Ba2Te3Cl (space group No. 65) was studied in r2SCAN+rVV10, where its atomic volume equals 36.8 Å3/atom. Rh3Bi2Se2 (space group C2/m) was studied in r2SCAN meta-GGA, where its shear modulus of elasticity equals 27 GPa and its E-modulus equals 69 GPa. Within r2SCAN+D4, CH10O4N2S2 (space group P1) (no spin) is found to have a ΔEf of -0.63 eV per atom. BiInCsSb (space group No. 12) was studied in r2SCAN+rVV10, where its net spin moment equals 0.00 μ_B/atom. CuLiS (space group No. 129) was studied in r2SCAN meta-GGA, where its ε∞ (r2SCAN) equals 6.58. TlSr2CoO5 (space group P4/mmm) was studied in r2SCAN+U, where its maximum local magnetic moment equals 2.76 Bohr magnetons, its μ_0M_s equals 0.00 T and its lowest energy among non-FM spin configurations, referenced to FM equals -2.5 meV per magnetic atom. Within r2SCAN+rVV10, Be3MgS4 (space group No. 121) is found to have an atomic volume of 16.2 Å3/atom. Ag2Sr (space group No. 191) was studied in r2SCAN meta-GGA, where its bulk elastic modulus equals 42 GPa. Within r2SCAN meta-GGA, Li3BaMg (space group C2) is found to have an atomic volume of 30.2 Å3/atom. YbP2O4Cl (space group No. 74) was studied in PBEsol with Hubbard-I f levels, where its DFT+Hubbard-I bandgap, when zero or bounded by a 4f state equals 3.1 eV. Within r2SCAN+rVV10, ZrK2As2Se6 (space group No. 147) is found to have a net spin moment of 0.00 μ_B/atom. WC-type VN was studied in derived from the RPA on formation and cohesion (on PBEsol's orbitals), where its RPA formation energy per N atom equals -2.32 eV. cubic Laves phase Co2Lu (space group No. 227) was studied in r2SCAN meta-GGA, where its net spin moment equals 0.73 μ_B/atom. Within HSE06 hybrid DFT, Rb2CeCl6 (space group P-3m1) is found to have a computed direct band gap of 3.15 eV. antifluorite Rb2O was studied in HSE06 hybrid DFT, where its ΔEf equals -0.85 eV per atom. As measured, it has a formation enthalpy of -82.9 kcal/mol (298 K). Within r2SCAN+U, MoNiF6 (space group No. 148) is found to have a ρ_calc of 4.33 g/cm3 and a decomposition energy ΔEd (compound minus competing phases) of -28 meV atom⁻¹. Within DFT (PBE), V2Ba3S8 (space group No. 166) is found to have a ρ_calc of 3.70 g/cm3 and an atomization energy per atom of 4.61 eV per atom. Within r2SCAN meta-GGA, elpasolite-type N2H8NaCrF6 is found to have a ΔEf of -1.68 eV per atom. RbSbAsF7 (space group No. 4) was studied in r2SCAN+D3, where its computed energy band gap equals 5.07 eV. LiMnI3 (space group R3c) was studied in r2SCAN+U+rVV10, where its ΔEf equals -1.02 eV per atom. Ni2PbTeO6 (space group No. 63) was studied in HSE06 hybrid DFT, where its computed direct band gap equals 3.99 eV. Within DFT (PBE), HfCdCs2S4 (space group No. 70) is found to have an atomic volume of 36.5 Å3/atom. Sr2CoO2Cl2 (space group I4/mmm) was studied in r2SCAN meta-GGA, where its net spin moment equals 0.00 μ_B/atom. Within r2SCAN+U, LiVO2F2 (space group P21) (remark: the crystal is unstable) is found to have an anodic limit vs. Li of 4.15 V and a reduction limit V_red (vs. Li) of 4.44 V. Within HSE06 hybrid DFT, HfAc2CaO6 (space group No. 146) is found to have a net spin moment of 0.00 μ_B/atom. Within r2SCAN+U, β2-UNa2F6 is found to have a ρ_calc of 5.79 g/cm3. Experimentally, it has a density of 5.74 g/cm³ (β2, hexagonal, X-ray diffraction). Within r2SCAN meta-GGA, ZnPtC4N4 (space group No. 129) is found to have a net spin moment of 0.00 μ_B/atom. Ga5CoY (space group No. 123) was studied in DFT (PBE), where its net spin moment equals 0.00 μ_B/atom. Within DFT (PBE), WTa4SiB2 (space group No. 140) is found to have a ρ_calc of 14.38 g/cm3, a decomposition energy ΔEd (compound minus competing phases) of -48 meV atom⁻¹, an atomization energy per atom of 7.94 eV per atom and an electronic DOS g(EF) of 0.22 per eV per atom. CdBiTlTe3 (space group No. 186) was studied in r2SCAN+rVV10, where its bulk elastic modulus equals 36 GPa. Within PBE0, NaLu(CO3)2 (space group C2/c) is found to have an atomic volume of 12.0 Å3/atom. Co2Ni5Na2O14 (space group No. 147) was studied in r2SCAN+rVV10, where its net spin moment equals 0.00 μ_B/atom.